Compound & Case & Functional & Remark & Shortest interfacial O–Ir bond, adsorbate O to surface Ir [Å] & d(O–O) in the adsorbate [Å] & Intra-adsorbate O–H bond length [Å] \\
\hline
OOH adsorbed on Ir(111) precovered with 2.5 Me-amd per nm² & 1.61 nm² cell, Me-amd: N,N'-dimethylacetamidinate & rev-vdW-DF2 & an adsorbed state may be short-lived & 1.99 & 1.47 & 1.00 \\